First-principles data

Q: What does PBEsol+DMFT at 600 K give for A-site-ordered perovskite Fe4Cu3LaO12 (double counting: following, kelvin: 600)?
A: The magnetic ions' share of the states at the poorer edge of the gap by DMFT, taken as 0 if there is no gap or a wide band sets it is 0.0 %.

Q: What does r²SCAN+rVV10 give for SnHgTl2Te4 (space group I-42m, no. 121)?
A: The formation energy is -0.29 eV per atom.

Task: estimate the r²SCAN with spin-orbit coupling in second variation result for NiFeTa4B4 (space group P4/mnc, no. 128).
Answer: orbital moment of the most magnetic atom in r2SCAN 0.085 μB

Task: estimate the PBE result for Cr2VSbO8 (space group Imm2).
Answer: volume 10.5 Å³ per atom

Q: What does r²SCAN+U give for Co2Li5F12 (space group C2, no. 5) (remark: the magnetic order is undecided)?
A: The largest atomic moment is 3.18 μB, the magnetisation is 0.28 T and the lead of parallel spins over the best other order is 0.0 meV per magnetic atom.

Task: estimate the PBE result for SnYK (space group Pnma, no. 62).
Answer: magnetic moment 0.00 μB per atom

Q: What does r2SCAN give for MnSbF8 (space group P-1, no. 2)?
A: The calculated band gap is 1.49 eV.

Q: What does r2SCAN give for GaBaNaH6 (space group P3m1, no. 156) (no spin)?
A: The volume is 12.1 Å³ per atom.

Task: estimate the PBE result for L10 CoNi (space group P4/mmm).
Answer: volume 10.9 Å³ per atom

Q: What does PBE give for ScFe2P2 (space group I4/mmm)?
A: The magnetic moment is 0.00 μB per atom.

Task: estimate the r²SCAN+rVV10 result for NiRb2Cl6 (space group Fm-3m, no. 225).
Answer: density 3.26 g/cm³, energy above competing phases -10 meV/atom and cohesive energy 3.11 eV/atom

Q: What does r²SCAN+U give for VBF5 (space group I-4, no. 82)?
A: The largest atomic moment is 2.23 μB, the magnetisation is 0.00 T and the lead of parallel spins over the best other order is -19 meV per magnetic atom.

Task: estimate the r2SCAN result for LiSiB (space group F-43m, no. 216) (no spin).
Answer: calculated least direct gap 2.33 eV

Q: What does PBEsol, fully quasi-harmonic give for MAX-phase GaV2C?
A: The mean linear thermal expansion at 300 K in the full quasi-harmonic approximation by PBEsol is 7.4 10⁻⁶/K.

Q: What does r²SCAN+rVV10 give for InLa2Te4 (space group I-42d, no. 122)?
A: The formation energy is -1.36 eV per atom.

Task: estimate the PBEsol result for HfAc3As5 (space group P6_3/mcm, no. 193).
Answer: volume 25.0 Å³ per atom

Q: What does r2SCAN give for Ga2Mn3O8 (space group C2/m, no. 12)?
A: The volume is 11.3 Å³ per atom.

Task: estimate the r2SCAN result for Au2Na9Sb4 (space group R-3m, no. 166).
Answer: volume 29.2 Å³ per atom

Q: What does PBE give for Mg2In2Te5 (space group P21)?
A: The calculated band gap is 1.25 eV.

Task: estimate the r2SCAN result for Rh3MnSi2 (space group P2_1/m, no. 11).
Answer: largest atomic moment 3.95 μB, magnetisation 0.00 T, size of the spin polarisation at Fermi level 0.0 % and lead of parallel spins over the best other order -37 meV per magnetic atom

Task: estimate the HSEsol result for ZnSr2O2Br2 (space group P-3m1, no. 164).
Answer: calculated least direct gap 3.10 eV, density 3.94 g/cm³ and energy above competing phases 217 meV/atom

Task: estimate the r2SCAN result for Al2Fe2Ba2H13 (space group P3m1, no. 156).
Answer: density 4.10 g/cm³, energy above competing phases 18 meV/atom and cohesive energy 2.99 eV/atom

Task: estimate the r2SCAN result for rhombohedral barium titanium oxide (space group R3m, no. 160) (no spin).
Answer: calculated band gap 2.87 eV
When BaTiO3 (perovskite, P4mm) is measured, the band gap is 3.3 eV (approximate).

Task: estimate the r²SCAN+D4 result for TiLiTe2 (space group P-3m1, no. 164).
Answer: formation energy -0.99 eV per atom

Task: estimate the r²SCAN+rVV10 result for Hg2IBr3 (space group P2_1, no. 4).
Answer: bulk modulus 11 GPa

Task: estimate the PBEsol result for AuCs3Se2 (space group R-3c, no. 167).
Answer: calculated least direct gap 1.91 eV

Task: estimate the r2SCAN result for SrBeH4 (space group I41/amd).
Answer: magnetic moment 0.00 μB per atom

Task: estimate the PBE result for GdScCu4 (space group Pmma).
Answer: shear modulus 21.4 GPa and Young's modulus 58 GPa

Q: What does r²SCAN+rVV10 give for U2AsP (space group R-3m)?
A: The magnetic moment is 0.00 μB per atom.

Q: What does r2SCAN give for CoN (space group F-43m)?
A: The volume is 9.6 Å³ per atom.

Q: What does r2SCAN give for La2MnFe3Si4 (space group C222)?
A: The largest atomic moment is 3.49 μB, the magnetisation is 0.43 T, the size of the spin polarisation at Fermi level is 8 % and the lead of parallel spins over the best other order is -24 meV per magnetic atom.

Task: estimate the r2SCAN result for RuCsO4 (space group Pnma, no. 62).
Answer: largest atomic moment 0.37 μB, magnetisation 0.00 T and lead of parallel spins over the best other order -2 meV per magnetic atom